{"compound": "AgAuCl4", "space_group": "C2/c", "system": "Mn on Ag's site", "method": "r²SCAN+rVV10 with HSE06 band edges", "no. of unpaired e⁻ (charge +1)": 5, "no. of unpaired e⁻ (charge 0)": 4}